Computed values

polar orthorhombic (Pca21) ZrO2 with Ge on 6.25% of the cation sites and Ti on 6.25% of the cation sites, stress-free, one quasi-random Zr28Ge2Ti2O64 cell, single domain, axis 1 the long one and 3 along the polarization as counted from fluorite
functional: DFT-LDA
remark: not checked against measurements
elastic stiffness C44: 76 GPa
elastic stiffness C55: 63 GPa
elastic stiffness C66: 107 GPa

monoclinic HfO2 (space group P21/c), Co on Hf's site, charge -2, 3 unpaired electrons
functional: HSE06 (partly with r2SCAN force constants) + T-matrix
remark: not checked against measurements; the defect's scattering is probably a little low; a charged defect's resonance can depend on the cell's size; leaves out scattering by the defect's spin or reorientation; the host's anharmonic force constants fit less well than usual
lowest phonon resonance frequency (sharp or broad resonance) in the scattering phase shifts: 4.3 THz

Pca2₁ ZrO₂ with La on 6.25% and Ta on 6.25% of the cation sites, (001) film with ε_xx = ε_yy = +2% in the film plane, one Zr₂₈La₂Ta₂O₆₄ SQS supercell, homogeneous reversal, former spacer layers carrying the polarization afterwards and former polar layers acting as spacers
functional: r2SCAN+rVV10
mean anion displacement between the two polarization states, relative to the cations: 0.499 Å
average effective charge carried by an anion during switching: -1.89 e

interstitial Si near the interface of SiO2 on Si(001) (model 3), on the amorphous SiO₂ side of interface 1 at 4.2 Å, 4 O neighbours in the +2 state and 3 O + 1 Si in the 0 state
functional: HSE06 hybrid DFT
remark: one site in one model; one charge is only metastable; the defect moves or rebonds away from this site; this method missed its lab check; includes rebonding
total mass-weighted displacement, +2/+1: 12.7 amu^½ Å

SiFCH₃ surface species on tetragonal MoSi₂(110) with Mo and Si in the outermost layer
functional: rev-vdW-DF2
d_min(Si–Mo), adsorbate Si to surface Mo: 2.40 Å
d(C–H) in the adsorbate: 1.10 Å
d(C–Si) in the adsorbate: 1.88 Å
d(Si–F) in the adsorbate: 1.64 Å

otherwise hydrogen-covered silicon (110) face, band of the Si-Cl stretch of Cl bonded to Si (one mode per cell) at the reacting site after the step GeCl4(g) → GeCl3* + Cl* (at two bonded surface atoms (bare Si and bare Si)), lateral cell size 1.3 nm²
functional: rev-vdW-DF2
remark: not checked against measurements; the product may have lower forms
out-of-plane IR intensity per cell: 5.4 km/mol

SiH3SiH2 adsorbed on Ru(0001) precovered with 5.9 Cl per nm², 1.02 nm² cell
functional: rev-vdW-DF2
remark: an adsorbate has partly split
net Bader charge of the adsorbate: 0.82 e
change in work function due to adsorption: 0.16 eV
highest-frequency harmonic mode of the adsorbate: 2177 cm-1

near-interface Ge dangling bond with two Si and one Ge back-bonds at SiO₂ on strain-relaxed Si₀.₇₅Ge₀.₂₅(001), 0.9 Å into the Si0.75Ge0.25 from interface 1, total charge 0, reaction: Ge• + H2O → Ge-OH + H
functional: LC-ωPBE + transition-state theory with a kT/h prefactor
remark: one path at one site in one model; the released atom ends up bonded, not free; an end point may not be fully relaxed; not checked against measurements
log10 of the ZPE-corrected forward rate constant in s⁻¹ at 125 °C: 3.6
log10 of the ZPE-corrected forward rate constant in s⁻¹ at 400 °C: 7.6
decadic logarithm of the ZPVE-corrected rate constant of the reverse reaction in s⁻¹ at 125 °C: 2.9
decadic logarithm of the ZPVE-corrected rate constant of the reverse reaction in s⁻¹ at 400 °C: 7.2